First-principles data

The recoil ejection of Cl from the surface of rearranged form of amorphous SiO2 with free OH, then modified (added HCl: 0.7 per nm²) (kick along the outward normal to the Cl atom, which has 1 Cl-Si bond to the surface and lies 0.33 Å below the highest atom, 1.45 nm² cell at 0 K, one trajectory after a recoil of 6.906 eV) was studied in r2SCAN molecular dynamics (remark: a learned potential made the glass), where its outward z-displacement of Cl at time 104.74 fs equals 3.52 angstrom.